Calculated properties

When Hf4InC3 (No. 194) is calculated with r2SCAN, the spin polarisation of the current, negative for the minority spin is 0.00 %, the lowest plasma frequency of any direction is 1.70 eV, the highest plasma frequency of any direction is 3.85 eV, the resistivity times mean free path is 27.4 10⁻¹⁶ Ω m², the resistivity times mean free path, along the best axis is 20.4 10⁻¹⁶ Ω m² and the resistivity times mean free path, along the worst axis is 87.5 10⁻¹⁶ Ω m².
When CaAgIn4 (No. 63) is calculated with r2SCAN, the bulk modulus is 51 GPa.